DFT results

1. HfTi2C3 [Immm], dilute La solute: PBEsol heat of solution of lanthanum on the hafnium sublattice 4.07 eV, heat of solution of lanthanum on the hafnium sublattice at the solubility limit 4.38 eV, ΔV per La-for-Hf substitution 11.9 Å^3